Calculated properties

* tetragonal Ag1 Be4 Cu5 in P4mm, no. 99: r²SCAN bulk modulus 146 GPa
* GdLu3O6 in Ibca: r²SCAN shear elastic modulus 70 GPa, Young's modulus (Y) 182 GPa
* Cu2Be13Te14 in R3m: r2SCAN+rVV10 shear elastic modulus 39 GPa, Young's modulus (Y) 97 GPa
* rhombohedral K1 O4 Sc1 Zn2 in R3̄m, no. 166, temperature: 300, mass of: K, mass: 133.0: Boltzmann equation in r2SCAN, with K's mass set to 133 average lattice thermal conductivity at 300 K (BTE, r2SCAN) with the atomic mass of one element changed 10.68 W m-1 K-1, r2SCAN Boltzmann-transport lattice thermal conductivity κl along the best-conducting direction at 300 K after mass substitution on one element 13.04 W m-1 K-1, smallest principal component of the lattice thermal conductivity tensor at 300 K from the Boltzmann transport equation with r²SCAN and a modified mass for one element 5.95 W m-1 K-1, κL,max/κL,min at 300 K (r²SCAN, BTE, mass of one element modified) 2.19, isotopically pure average lattice thermal conductivity at 300 K (r2SCAN, BTE, one element's mass changed) 10.92 W m-1 K-1, average phonon linewidth-to-frequency ratio at 300 K from the r2SCAN Boltzmann transport equation with the mass of one element modified 1.85 %